Simulation summary

Si(100)-(2×1), with one Cl on each dimer atom, etch step (*Si)2(*SiCl)SiCl + CF2(g) → (*Si)2SiCl-CF2-*SiCl (CF2 inserting into the Si-Si dimer bond), 1.18 nm² cell | r²SCAN+rVV10 | post-reaction outward dipole of the simulation cell minus that of the pre-reaction surface (any gas-phase product excluded): -0.09 e Å
a-SiO2 with 4.1 F atoms/nm², etch step (*O)SiF3 + HF(g) + NH3(g) → *OH + NH3(g) + SiF4(g) (HF breaking the last Si-O back bond, with NH3 as the proton's relay; once the site has reacted with 1 HF), surface Si with pre-reaction bonds to F of 1.56, 1.57 and 1.57 Å and to O of 1.61 Å, of which the 1.61 Å one breaks, lateral cell area 1.45 nm² | r²SCAN+rVV10 (remark: one patch of a glass that a learned potential made; one site of one small amorphous model; the saddle covers only a later part of the step; the surface is metastable, as it has a lower form) | dipole change Δμ per cell along the outward surface normal (TS minus starting surface): 0.84 e Å